Q: What does PET-OMat-S+D3(BJ) (machine-learned potential) give for a sheet of Sb2Se3?
A: The ΔHf is -0.14 eV/atom.

Q: What does DFT (PBEsol) give for the (001) facet of AgCu2Sn (space group No. 63) (8.8 Å film)?
A: The density of states N(E) averaged over approximately EF ± 0.2 eV is 0.304 states/eV per atom.

Task: estimate the DFT-LDA result for VPtSSe3 (space group No. 6).
Answer: magnetic moment per atom 0.15 μB per atom

Task: estimate the rVV10 result for TiNbSi4 (space group No. 38) (remark: doubtful: it includes the strain energy of another functional's geometry).
Answer: ΔHf -0.35 eV/atom